DFT results

Formula & Functional & Remark & Reaction enthalpy at 298 K [kJ mol⁻¹] & Entropy change of the reaction at 298 K and 1 bar [J/(mol K)] \\
\hline
gas-phase reaction AlMe2(NiPr2) → AlHMe2 + iPrN=CMe2 & PBE0-D3(BJ) & not checked against measurements & 160.0 & 196 \\